We ran r2SCAN+rVV10 on PtTe2 in P-3m1 and found that its calculated density is 9.97 g/cm3, its formation energy ΔE$_{cp}$ relative to the most competing phases is -80 meV per atom, its atomisation energy per atom is 4.14 eV per atom and its density of states at the Fermi level is 0.40 per eV per atom. Experimentally, PtTe2 (P-3m1) has a density of 10.16 g/cm³ (moncheite). We ran r2SCAN+rVV10 on La$_2$NiGa$_{10}$ in I4/mmm and found that its calculated density is 7.07 g/cm3, its formation energy ΔE$_{cp}$ relative to the most competing phases is -10 meV per atom, its atomisation energy per atom is 3.92 eV per atom and its density of states at the Fermi level is 0.22 per eV per atom. We ran DFT-r2SCAN on Sc$_2$H$_3$As$_3$O$_9$ in Pnma and found that its calculated density is 3.52 g/cm3, its formation energy ΔE$_{cp}$ relative to the most competing phases is 243 meV per atom and its atomisation energy per atom is 4.63 eV per atom. We ran r2SCAN+rVV10 on stannite Cu$_2$CdGeS$_4$ and found that its calculated density is 4.68 g/cm3, its formation energy ΔE$_{cp}$ relative to the most competing phases is -5 meV per atom and its atomisation energy per atom is 3.76 eV per atom. Experiment gives Cu2CdGeS4 (orthorhombic, Pmn21) a density of 4.6067 g/cm³ (X-ray density). When Ba$_2$Ga$_6$O$_{11}$ in Pnnm is calculated with DFT-r2SCAN, the calculated density is 5.59 g/cm3, the formation energy ΔE$_{cp}$ relative to the most competing phases is -1 meV per atom and the atomisation energy per atom is 5.12 eV per atom. We ran DFT-r2SCAN on Pd2Te in Cmc21 and found that its calculated density is 10.14 g/cm3, its formation energy ΔE$_{cp}$ relative to the most competing phases is 63 meV per atom, its atomisation energy per atom is 3.77 eV per atom and its density of states at the Fermi level is 0.48 per eV per atom. When Rb$_2$Zn$_3$GeAs$_4$ in C222 is calculated with DFT-r2SCAN, the calculated density is 4.94 g/cm3, the formation energy ΔE$_{cp}$ relative to the most competing phases is 22 meV per atom, the atomisation energy per atom is 2.54 eV per atom and the density of states at the Fermi level is 0.07 per eV per atom. We ran DFT-r2SCAN on Ca$_3$Pt$_4$Cd$_8$ in Fm$\bar{3}$m and found that its calculated density is 9.63 g/cm3, its formation energy ΔE$_{cp}$ relative to the most competing phases is 8 meV per atom, its atomisation energy per atom is 3.07 eV per atom and its density of states at the Fermi level is 0.45 per eV per atom. When Sr$_2$MnAs$_2$ in Cmc2$_1$ is calculated with DFT-r2SCAN, the calculated density is 4.52 g/cm3, the formation energy ΔE$_{cp}$ relative to the most competing phases is 26 meV per atom and the atomisation energy per atom is 3.67 eV per atom. When Ho$_4$OsTe in Pnma is calculated with r2SCAN+rVV10, the calculated density is 10.63 g/cm3, the formation energy ΔE$_{cp}$ relative to the most competing phases is 0 meV per atom and the density of states at the Fermi level is 0.71 per eV per atom. When Na5InS4 in P21/m is calculated with DFT-r2SCAN, the calculated density is 2.56 g/cm3, the formation energy ΔE$_{cp}$ relative to the most competing phases is -15 meV per atom and the atomisation energy per atom is 3.19 eV per atom. We ran DFT-r2SCAN on ScSbS$_3$ in Pnma and found that its calculated density is 3.69 g/cm3, its formation energy ΔE$_{cp}$ relative to the most competing phases is 1 meV per atom and its atomisation energy per atom is 4.34 eV per atom.